Calculated properties

formula, system, functional, remark, vertical level above valence band of amorphous Al2O3 (charge +1 to +2) [eV], relaxation energy after the vertical transition (charge +1 to +2) [eV], mass-weighted displacement ΔQ between the charge states (+2/+1) [amu^½ Å]
an O vacancy near the interface of amorphous Al2O3 on amorphous SiO2, "1.4 Å into the amorphous SiO2 from interface 2, at a site bonded to 1 Al + 1 Si", HSE, one site in one model; a metastable level; not converged with the cell's size; this method missed its lab check; includes rebonding, 0.79, 2.91, 10.7